{"formula": "Si4CGe3", "sg": "Amm2", "case": "ε_[010] = -0.8%, uniaxial", "xc": "PBE+D3(BJ)", "average volume per atom [Å3/atom]": 18}